Compound  Space group  Method  Remark  Calculated fundamental gap from G0W0 without electron–hole interaction [eV]
Ca7Ta16TeO48  I4/mmm  G₀W₀@r2SCAN, before the exciton  -  2.58
calcium cadmium oxide (Ca₉CdO₁₀)  Cmmm  G₀W₀@r2SCAN, before the exciton  -  4.32
TlHo₂(AsO₄)₃  Fddd  G₀W₀@r2SCAN, before the exciton  4f levels left out  4.88
Rb4Y2CdHfO8  Cmce  G₀W₀@r2SCAN, before the exciton  -  4.99
hafnium tin oxide (HfSnO₃)  R3̄  G₀W₀@r2SCAN, before the exciton  -  4.11
barium aluminum tantalate  Fm3̄m  G₀W₀@r2SCAN, before the exciton  -  5.79
bismuth magnesium sulfide (Bi₂MgS₄)  Fd3̄m  G₀W₀@r2SCAN, before the exciton  -  2.60
ZrSnO3  P21/c  G₀W₀@r2SCAN, before the exciton  -  3.51